Computed values

Compound	Space group	System	Method	Remark	Result
Ta₈Co₂SiGe	P422	-	PBEsol	-	DOS near EF (about ±0.4 eV) 0.830 states/eV per atom; shear modulus (VRH average) 104.1 GPa; Young's modulus (Voigt–Reuss–Hill average) 271.5 GPa; maximum zone-centre vibrational frequency of the computational cell 435.7 cm-1; energy of mixing ΔE_mix (reference states: Ta₄CoSi and Ta₄CoGe, both in space group I422) -2.379 meV/atom; Hill-averaged Poisson ratio 0.304
ordered Mg₀.₂₅Zn₀.₇₅O	P3m1	+1.5% uniaxial deformation along [0001]	r²SCAN	-	unit cell dimension a 3.234 Å; lattice constant c 10.52 Å; D_calc 4.955 g/cc; average nearest-neighbor distance 1.975 Å; min. Mg–1NN distance 1.962 Å; longest Mg bond length in the first coordination shell 1.984 Å
NaCu₃O₂	P2	-	r²SCAN	-	D_calc 4.768 g/cc; average nearest-neighbor distance 1.880 Å; unit cell dimension a 4.250 Å; unit-cell parameter b 4.424 Å; lattice constant c 9.181 Å; lattice angle β of the conventional cell 97.54 deg
ordered In₀.₅Ga₀.₅As	Cm	biaxially strained by +1.5% in the (001) plane	MACE-MPA-0 (machine-learned potential)	without LO-TO splitting	ω_max(Γ) 232 cm-1
Zr₂PtS₂Se₄	P3m1	-	r2SCAN+rVV10	without LO-TO splitting	ω_max(Γ) 323 cm-1
SrMo₂SiGeC	P4mm	-	BEEF-vdW	-	calculated band gap 0.0 eV
AgTlSe₂	R-3m	-	HSE06	-	heat of formation -0.1 eV per atom
ordered Sn₀.₅Ge₀.₅Se₂	C2/m	biaxially strained by +0.75% in the (100) plane	rVV10	-	lowest ω_opt(Γ) (< 0 if imaginary) 54.77 cm-1